Calculated properties

When monoclinic Ag3 Pt2 (space group #10) is calculated with HISS, the density of states within about 0.4 eV of the Fermi level is 0.315 states/eV per atom.